At the DFT-LDA level, Ag2InSn (space group P4/mmm) (remark: doubtful) shows a density of states within about 0.4 eV of the Fermi level of 0.329 states/eV per atom.